PdAg4Sn (#12), (010) facet, 6.4 Å film by optB88-vdW → density of states within about 0.2 eV of the Fermi energy 0.354 states/eV per atom
Sr4Mg3Ag (#123), (110) facet, 5.7 Å film by r2SCAN (remark: doubtful) → density of states within about 0.2 eV of the Fermi energy 0.986 states/eV per atom
KRh2P2 (#139) by r2SCAN → density of states within about 0.2 eV of the Fermi energy 0.293 states/eV per atom
Ti2GeN (R-3m), (11-20) surface, 6.0 Å film by r2SCAN → density of states within about 0.2 eV of the Fermi energy 0.608 states/eV per atom
LaAg5Zn7 (#5), (100) facet, 13.7 Å film by PBEsol → density of states within about 0.2 eV of the Fermi energy 0.492 states/eV per atom
HfTi2C (#65) by PBEsol → density of states within about 0.2 eV of the Fermi energy 0.795 states/eV per atom, mean Fermi velocity ⟨vF⟩ 2.842 10⁵ m/s, VRH shear modulus G 72.42 GPa, VRH Young's modulus 184.7 GPa, Poisson's ratio (Voigt–Reuss–Hill average) 0.275, longitudinal sound velocity vl (polycrystalline) 5.464 km s⁻¹
Zr2TiRh3 (#71), (001) facet, 21.9 Å film by LDA → density of states within about 0.2 eV of the Fermi energy 0.568 states/eV per atom
TiNb5 (#65), (100) facet, 6.9 Å film by HSEsol → density of states within about 0.2 eV of the Fermi energy 1.016 states/eV per atom
Zr2Pd3NiAl2 (P3m1), (11-20) surface, 6.3 Å film by HSE06 → density of states within about 0.2 eV of the Fermi energy 0.630 states/eV per atom
V2IrC, (11-20) film, about 7 Å thick (on the ordered crystal's own axes), with Cu for the outermost Ir by PBEsol → density of states within about 0.2 eV of the Fermi energy 0.828 states/eV per atom
BaSr2Pd (Cmcm), (001) surface, 10.4 Å film by r²SCAN+SOC → density of states within about 0.2 eV of the Fermi energy 0.851 states/eV per atom
RhIn2, (10-10) film, about 13 Å thick, with Mg for the outermost In by HSE06 → density of states within about 0.2 eV of the Fermi energy 0.317 states/eV per atom
ZrTiAg, (101) film, about 10 Å thick by PBEsol → density of states within about 0.2 eV of the Fermi energy 1.292 states/eV per atom
Zr3Ga5 (Cmcm), (110) surface, 11.0 Å film by PBEsol → density of states within about 0.2 eV of the Fermi energy 0.651 states/eV per atom
LaNiBN (#129), (100) facet, 7.4 Å film by WC (remark: doubtful) → density of states within about 0.2 eV of the Fermi energy 0.482 states/eV per atom
RuIr2Cu2Al4 (#119) by PBEsol → density of states within about 0.2 eV of the Fermi energy 0.721 states/eV per atom, VRH shear modulus G 24.14 GPa, VRH Young's modulus 68.74 GPa, elastic stiffness constant C11 186.7 GPa, elastic stiffness constant C12 123.2 GPa, elastic stiffness constant C13 134.6 GPa